{"compound": "SiH₂Cl₂ on clean CoSi₂(111) with a Si-Co-Si trilayer termination", "system": "adsorbed without dissociation, 0.91/nm²", "method": "rev-vdW-DF2", "remark": "not checked against measurements; at best metastable, as a reacted form is lower in r2SCAN+rVV10", "adsorption energy (negative if bound) [eV]": -0.34}
{"compound": "magnesia (MgO)", "system": "magnesium vacancy, charge +2, spin 2, about D4h symmetry, nucleus: Mg with 6 O at 2.00 to 2.25 Å, 2.25 Å from the atom with the most spin, mean of 4 alike", "method": "r2SCAN on HSE06 geometries", "remark": "HSE06, which gave the structure, may spread the hole too far; the isotropic part lacks core polarization", "isotropic ²⁵Mg hyperfine coupling a [MHz]": 1.15, "axial ²⁵Mg hyperfine coupling b (A∥ = a + 2b) [MHz]": -0.16}
{"compound": "TiO₂ anatase", "system": "(001) film clamped to the lattice of SrVO3, space group I41/amd, the ideal anatase cell's axes a ≤ b", "method": "PBEsol on r2SCAN+rVV10 geometries", "remark": "not checked against measurements", "mean Born effective charge of Ti along a [e]": 6.52, "mean Born effective charge of Ti along b [e]": 6.52, "mean Born effective charge of Ti along c [e]": 5.82, "mean Born effective charge of O along a [e]": -3.26, "mean Born effective charge of O along b [e]": -3.26, "mean Born effective charge of O along c [e]": -2.91}
{"compound": "wurtzite Al₀.₆₇Sc₀.₃₃N(0001) film sandwiched between two Pt(111) electrodes under short-circuit boundary conditions", "system": "8 cation planes thick, ordered alloy with zigzag chains of the rarer cation, fcc Pt strained to fit the film, abrupt single-domain model, with 1/3 H added for each outermost cation at its top interface", "method": "r2SCAN+rVV10", "remark": "not checked against measurements", "difference between the polarities in the two interfaces' mean electron barrier (polarized up minus down) [eV]": -0.08, "energy difference between the polarities (polarized up minus down) [J/m²]": 0.21, "voltage on the top electrode that makes both polarities equally stable (to first order) [V]": -0.10}
{"compound": "the reaction N2H4* → NH2NH* + H* on Mo(110) precovered with 3.6 Br per nm²", "system": "1.12 nm² cell", "method": "harmonic transition-state theory on r2SCAN+rVV10//rev-vdW-DF2", "remark": "the same calculation in rev-vdW-DF2 missed its lab check on clean surfaces' barriers", "log10 of the forward rate constant in s⁻¹ (200 °C)": 8.1, "log10 of the forward rate constant in s⁻¹ (300 °C)": 9.0, "log10 of the forward rate constant in s⁻¹ (400 °C)": 9.6, "log10 of the backward rate constant in s⁻¹ (300 °C, per site at unit coverages)": -1.4}
{"compound": "(100) surface of β-ZrF₄ with one ZrF₄ unit added", "system": "ligand transfer F* + SiHCl(CH3)2 → Cl* + SiHF(CH3)2, which hands Cl to the added Zr atom (originally bonded to 6 F), 1.54 nm² surface cell", "method": "RPBE//r2SCAN+rVV10", "remark": "not checked against measurements", "adsorption energy before reaction (negative if bound) [eV]": 0.06, "reaction energy (from the separated reactants to the separated products) [eV]": 0.04, "reaction energy (from the separated reactants to the adsorbed products, before desorption) [eV]": -0.07, "desorption energy of the gaseous product [eV]": 0.11}
{"compound": "Ni₂Al₃ intermetallic", "space_group": "P-3m1, no. 164", "system": "oxygen interstitial", "method": "RPBE + defect scattering theory", "remark": "not checked against measurements; another form has nearly the same energy", "residual resistivity in the dilute limit (averaged over directions) [μΩ cm per at.%]": 16.6}
{"compound": "bare RuAl(110)", "system": "surface Al atom (bonded to 6 Ru and 4 Al, and to C of the adsorbate; level with the adsorbate-free surface's top heavy atom) beside reacted Pt(MeCp)Me3 (split into C8H12Pt (on Al and Ru), CH3 (on Al and Ru) and H (on Ru)), coverage 1.00 per nm²", "method": "PBEsol ΔSCF on r2SCAN+rVV10 geometries", "remark": "its lab check passed, but had no case like this; its calibration, in a metal, may not carry over; other products may be lower", "core-level Al 2p3/2 binding energy (from the Fermi level, calibrated to one measured line) [eV]": 72.25}
{"compound": "Al3V", "space_group": "I4/mmm", "system": "randomly placed Al atoms on V sites, D022 structure, 6.2 per 100 lattice sites, or 25% of the V sites", "method": "r2SCAN on PBEsol geometries", "density of states at the Fermi level [states/(eV atom)]": 0.32}
{"compound": "clean Ru(0001) surface", "system": "reaction [C2H5S]* + Hf(NMe2)4 → NMe2* + [C2H5S]Hf(NMe2)3 (Hf(NMe2)4 = tetrakis(dimethylamido)hafnium) at a full inhibitor layer of diethyl sulfide (bound by Et2S → C2H5S* + C2H5*; 2.5 per nm²), 1.57 nm² supercell, gas pressure 10 Pa", "method": "transition-state theory on rev-vdW-DF2//r2SCAN+rVV10", "remark": "not checked against measurements; no saddle was found; the products lie above the transition state; with estimated vibrations", "log10 of the net rate per site in s⁻¹, ignoring competing reactions (150 °C)": -20.2, "log10 of the net rate per site in s⁻¹, ignoring competing reactions (250 °C)": -15.8, "log10 of the net rate per site in s⁻¹, ignoring competing reactions (350 °C)": -12.8}
{"compound": "amorphous 1:3:6 indium-gallium-zinc oxide", "system": "O atom (of those within 4 Å) whose 1s level changes most at an O vacancy (charge +2)", "method": "r2SCAN ΔSCF", "remark": "not checked against measurements; a learned potential made the glass; without the cell's charged background, about 0.2 eV higher per unit of positive charge; some sites aren't minima in HSE06; some sites include a lasting rearrangement of the glass", "core-level O 1s binding-energy shift (relative to its element's mean in the defect-free film, mean over 17 sites) [eV]": 0.15, "core-level O 1s binding-energy shift (relative to its element's mean in the defect-free film, lowest of 17 sites) [eV]": -0.86, "core-level O 1s binding-energy shift (relative to its element's mean in the defect-free film, highest of 17 sites) [eV]": 0.86, "core-level O 1s binding-energy shift (relative to its element's mean in the defect-free film, mean over the 3 sites where it's bonded to 2 Ga and 1 Zn) [eV]": 0.23, "core-level O 1s binding-energy shift (relative to its element's mean in the defect-free film, mean over the 3 sites where it's bonded to 1 In, 1 Ga and 1 Zn) [eV]": 0.04, "core-level O 1s binding-energy shift (relative to its element's mean in the defect-free film, mean over the 4 sites where it's bonded to 1 In, 1 Ga and 2 Zn) [eV]": 0.40}
{"compound": "RhF₄ adsorbed on the Rh(111) surface", "method": "r2SCAN+rVV10//rev-vdW-DF2", "remark": "the same calculation in rev-vdW-DF2 missed its lab check; the slab's lower magnetic state isn't used", "adsorption energy (negative if bound) [eV]": -4.57, "formation energy (against Rh(s), HF(g) and H2(g)) [eV]": 0.30}